## tetragonal Pt2RhRuFe2 (P4mm, #99), (2+2) SL
PBEsol+DMFT results
calculated energy band gap: 0.00 eV

## LaAgCdP2 (P3m1)
PBEsol0 results
calculated energy band gap: 1.80 eV

## monoclinic AgCuRb4P2 (C2/m, #12), (1+1) SL
M08-HX results
calculated energy band gap: 3.33 eV

## monoclinic SnCdCuAgSe2S2 (C2, #5), (1+1) SL
SG4 results
calculated energy band gap: 0.00 eV

## MgCdScN (P2/m), 3 + 3 superlattice
DFT-HSE06 results
calculated energy band gap: 0.00 eV

## chalcopyrite ZnSiAs2 (I-42d, #122)
DD-r2SCANH results
calculated energy band gap: 1.79 eV
experiment: band gap = 1.7 eV (chalcopyrite, 300 K, direct)

## tetragonal ordered Cd0.5Hg0.5Te (P4/mmm, #123), (1+1) SL
DFT-HSE06 results
calculated energy band gap: 0.00 eV

## orthorhombic Al3CuNi2 (Cmmm, #65)
DFT-PBEsol results
calculated energy band gap: 0.00 eV

## hexagonal GaAlNp (P6/mmm, #191), (2+2) SL
HSE12s results
calculated energy band gap: 0.00 eV

## tetragonal BiMg2Sr2Sb (I4mm, #107), (1+1) SL
SOGGA results
calculated energy band gap: 0.00 eV

## MnPtSe4 (C2/m)
DFT-HSE06 results
calculated energy band gap: 0.00 eV

## tetragonal PtPdNi2Si2 (P4mm, #99), (1+1) SL
N12-SX results
calculated energy band gap: 0.00 eV

## InSb2Te4, sheet
DFT (LDA) results
calculated energy band gap: 0.00 eV

## tetragonal BiCu2Ca2Sb (P-4m2, #115), (1+1) SL
r2SCAN+D4 results
calculated energy band gap: 0.00 eV

## monoclinic ZrCeSr2N4 (P2/m, #10), (1+1) SL
DFT-r2SCAN results
calculated energy band gap: 0.77 eV

## orthorhombic Cd2SiGeN4 (P2221, #17), (2+2) SL
RS-DDH results
calculated energy band gap: 2.61 eV

## α-Ta2C (P-3m1)
DFT-r2SCAN results
calculated energy band gap: 0.00 eV
experiment: band gap = 0 eV (a metal, no gap)

## cubic GaNiRuLi (F-43m, #216)
M11-L results
calculated energy band gap: 0.00 eV

## TiNi2Al2 (R3m)
optPBE-vdW results
calculated energy band gap: 0.00 eV

## tetragonal Fe2WMoTa4 (P4/mmm, #123), (1+1) SL
DFT-HSE06 results
calculated energy band gap: 0.00 eV

## orthorhombic NiCoHf2 (Amm2, #38)
DFT-PBEsol results
calculated energy band gap: 0.00 eV

## monoclinic SnGe4C (Cm, #8)
DFT (LDA) results
calculated energy band gap: 0.00 eV

## tetragonal CaSrGe2N2 (P4mm, #99), (1+1) SL
DFT-HSE06 results
calculated energy band gap: 0.00 eV

## B19 TiPd (Pmma)
PBEsol+DMFT results
calculated energy band gap: 0.00 eV

## orthorhombic W6MoNb (Pmmm, #47), (1+1) SL
DFT-HSE06 results
calculated energy band gap: 0.00 eV

## CuRuAl2 (P4/mmm), 1 + 1 superlattice
DFT-PBEsol results
calculated energy band gap: 0.00 eV

## KInSb (C2/m)
DFT-PBEsol results
remark: doubtful: the gap is so narrow that the bands may be crossed or inverted
calculated energy band gap: 0.11 eV

## tetragonal AgRbC2 (P42/mmc, #131)
GW (G0W0 from r2SCAN) results
calculated energy band gap: 4.53 eV

## Ta3Ga (Cmcm)
optB86b-vdW results
calculated energy band gap: 0.00 eV

## orthorhombic AlPd (Pnma, #62)
DFT-HSE06 results
calculated energy band gap: 0.00 eV

## monoclinic Ir2W (C2/m, #12)
DFT-HSE06 results
calculated energy band gap: 0.00 eV

## SnGeO4 (Cmmm), 1 + 1 superlattice
B3PW91 results
calculated energy band gap: 3.26 eV